Calculated properties

With HISS, we obtain for the (101) surface plane of tetragonal scheelite BiO4V (thickness t = 4.7 Å) (remark: doubtful: it includes the strain energy of another functional's geometry) a surface energy per unit area of 0.14 J m⁻².
Calculations on the (010) surface of BeHg4Te5 (Cm) (4.5 Å film) with PET-MAD-S 1.6 (machine-learned potential) yield a surface energy per unit area of 0.16 J m⁻².
Calculations on the (010) surface plane of monoclinic CaCuLaTe3 (P21/m) (thickness t = 4.3 Å) with HSE06 hybrid DFT yield a surface energy per unit area of 0.39 J m⁻².
Calculations on the (11-20) surface plane of trigonal In2La2NiPt3 (P3m1) (thickness t = 4.6 Å) with HSE06 hybrid DFT (remark: doubtful: it includes the strain energy of another functional's geometry) yield a surface energy per unit area of 1.02 J m⁻².
Calculations on the (110) surface plane of tetragonal Mg4Y5Zn (P4/mmm) (thickness t = 10.3 Å) with SevenNet-0 (machine-learned potential) yield a surface energy per unit area of 0.66 J m⁻².
With r²SCAN+SOC, we obtain for the (11-20) surface of ScCuSe2 (P3m1) (7.8 Å film) (remark: doubtful: it includes the strain energy of another functional's geometry) a surface energy per unit area of 0.56 J m⁻².
Calculations on the (001) surface plane of monoclinic NbO4Zr (C2/m) (thickness t = 19.2 Å) with r2SCAN meta-GGA (remark: doubtful: a missing or small moment may come from starting with too little spin, or none) yield a surface energy per unit area of 0.76 J m⁻².
With SevenNet-l3i5 (machine-learned potential), we obtain for the (001) surface plane of tetragonal OV (P4/nmm) (thickness t = 4.5 Å) (remark: doubtful) a surface energy per unit area of 0.99 J m⁻².